First-principles data

Q: What does HSE06 give for the Hᵢ–Ta_Hf complex in m-HfO₂ (charge -1, spin 1/2, about C1 symmetry, nucleus: Hf with 7 O at 2.07 to 2.25 Å, 3.49 Å from the atom with the most spin)?
A: The net unpaired spin inside the atomic Voronoi polyhedron is 0.006 electrons and the d contribution to the site's PAW-sphere spin magnetisation is 0.006 electrons.

Q: What does r2SCAN on HSE06 geometries give for the Fᵢ–P_Si complex in 4H-SiC (4H polytype, charge +1, spin 1/2, on the quasi-cubic site of Si, about C1 symmetry, nucleus: Si with 4 C at 1.87 to 1.89 Å, 4.39 Å from the atom with the most spin) (remark: this charge is never the stable one)?
A: The net unpaired spin inside the atomic Voronoi polyhedron is 0.015 electrons.

Task: estimate the PBEsol on HSE06 geometries result for S on Si's site next to interstitial N in diamond cubic Si (Fd-3m) (charge 0, spin 1/2, about Cs symmetry, nucleus: Si with 4 Si at 2.36 to 2.37 Å, 5.91 Å from the atom with the most spin, mean of 2 alike) (remark: the cell is far too small for this state).
Answer: net unpaired spin inside the atomic Voronoi polyhedron 0.010 electrons